compound	case	method	remark	base-10 logarithm of the per-site net rate in s⁻¹ at 150 °C, assuming no competing reactions	base-10 logarithm of the per-site net rate in s⁻¹ at 250 °C, assuming no competing reactions	base-10 logarithm of the per-site net rate in s⁻¹ at 350 °C, assuming no competing reactions
amorphous SiO2 with 4.1 OH per 100 Å² of surface	reaction [C2H3O2]* + RuCp2 → C5H5* + [C2H3O2]Ru(C5H5) (RuCp2 = bis(cyclopentadienyl)ruthenium) at a full inhibitor layer of acetic acid (bound by AcOH + OH* → C2H3O2* + H2O; 3.4 per nm²), 1.45 nm² cell, gas at 10 Pa	transition-state theory on rev-vdW-DF2//r2SCAN+rVV10	not checked against measurements; from a constrained structure, not a true saddle; one patch of a glass that a learned potential made; the separated products may be too high; the slab has a lower form; with estimated vibrations	-39.4	-32.0	-27.0